Calculated properties

We ran r2SCAN+rVV10 on a freestanding (001)-oriented tetragonal Hf0.5Zr0.5O2 (P42/nmc) thin film with a thickness of 6 cation layers (indexed with a = 3.6 Å, b = 3.6 Å, c = 5.2 Å, Hf and Zr on alternating planes, each surface with 1 added O in peroxide form per 26 Å²) (remark: not checked against measurements) and found that its effective coordination number in cation layer 1 (counted from the surface, mean of both faces) is 5.8, its effective coordination number in cation layer 2 (counted from the surface, mean of both faces) is 6.2 and its effective coordination number in cation layer 3 (counted from the surface, mean of both faces) is 6.4.

We ran r2SCAN+rVV10 on a freestanding HfO2 membrane with (011) faces and 8 cation layers, derived from the antipolar orthorhombic Pbca polymorph (indexing cell 10.0 Å × 5.2 Å × 5.0 Å, H2O uptake of 3 per 72 Å² per side) (remark: not checked against measurements) and found that its effective coordination number in cation layer 1 (counted from the surface, mean of both faces) is 5.8, its effective coordination number in cation layer 2 (counted from the surface, mean of both faces) is 6.9, its effective coordination number in cation layer 3 (counted from the surface, mean of both faces) is 6.9 and its effective coordination number in cation layer 4 (counted from the surface, mean of both faces) is 6.9.

We ran r2SCAN+rVV10 on a substrate-free ZrO2 film with a thickness of 6 cation layers, cut parallel to the (001) plane of the polar Pca21 crystal (c as the polar axis, biaxial strain of +1.5%, OH⁻/H⁺ adsorbed on the positive/negative polar surfaces, 1 each per 27 Å²) (remark: not checked against measurements) and found that its effective coordination number in cation layer 1 (counted from the polarization's positive face) is 5.5, its effective coordination number in cation layer 2 (counted from the polarization's positive face) is 6.8, its effective coordination number in cation layer 3 (counted from the polarization's positive face) is 6.7, its effective coordination number in cation layer 4 (counted from the polarization's positive face) is 6.8, its effective coordination number in cation layer 5 (counted from the polarization's positive face) is 6.5 and its effective coordination number in cation layer 6 (counted from the polarization's positive face) is 5.6.

When a free-standing (100)-oriented anatase TiO2 film (I41/amd, 8 cation layers thick) (2×1 supercell, 2 NH3 adsorbed on each surface per 72 Å² cell) is calculated with r2SCAN+rVV10 (remark: not checked against measurements), the effective coordination number in cation layer 1 (counted from the surface, mean of both faces) is 5.0, the effective coordination number in cation layer 2 (counted from the surface, mean of both faces) is 5.7, the effective coordination number in cation layer 3 (counted from the surface, mean of both faces) is 5.9 and the effective coordination number in cation layer 4 (counted from the surface, mean of both faces) is 5.9.